Simulation summary

- monoclinic W3MoC2 (#10), neutral C vacancy (site 2 of 4), 36-atom simulation cell: GGA-PBEsol average DOS within approximately ±0.4 eV of the Fermi level 0.497 states/eV per atom
- cubic MgIrCoAl (#216), (110) surface, 16.8 Å thin film: GGA-PBEsol work function Φ 4.43 eV
- tetragonal Zr2FePt9 (#123), W-for-Zr substitution, 1 out of 4: r²SCAN (remark: not the ground state) average DOS within approximately ±0.4 eV of the Fermi level 0.536 states/eV per atom, spin polarization around the Fermi energy -40.65 %, M_tot per cell 9.581 μB, maximum site-projected spin moment 3.661 μB
- D024 TiPd3 (P63/mmc), Au substituting for Ti (site 2 of 2), 1 in 12: HISS average DOS within approximately ±0.4 eV of the Fermi level 0.163 states/eV per atom
- rock salt scandium phosphide: HSE average DOS within approximately ±0.4 eV of the Fermi level 0.075 states/eV per atom
- orthorhombic LaPt3Al2 (#63): SCAN+rVV10 average DOS within approximately ±0.4 eV of the Fermi level 0.439 states/eV per atom
- tetragonal Zr4RhGe (#97), Sn-for-Ge substitution, 1 out of 4: r²SCAN substitution energy 1.10 eV
- Sr8S2TeSe5 (Immm): rMS-RPBEl (remark: doubtful: it includes the strain energy of another functional's geometry) E_form -2.04 eV per atom
- In8Al (I4/mmm), (100) surface, 20.3 Å film: LDA (remark: doubtful: it includes the strain energy of another functional's geometry) γ_surf 0.56 J/m²
- trigonal Co2PtCu4Al3 (#156), neutral antisite Pt on the Al sublattice (11-fold site), 30-atom supercell, elemental reference states: GGA-PBEsol formation energy E_f -0.46 eV
- cubic sodium (#229), substitutional Ti atom, 1 out of 32: MS-B86bl average DOS within approximately ±0.4 eV of the Fermi level 0.519 states/eV per atom, spin polarization around the Fermi energy 9.48 %, maximum site-projected spin moment 1.972 μB
- hexagonal NbAu2 (#191), Y-for-Nb substitution, 1 out of 9: r²SCAN (remark: doubtful) substitution energy -1.92 eV